DFT results

* orthorhombic Sr12Ag2MgIn intermetallic (space group Cmmm): optPBE-vdW (remark: doubtful: it includes the strain energy of another functional's geometry) ΔE_mix vs. I4/mmm Sr6AgIn and I4/mmm Sr6AgMg -0.698 meV per atom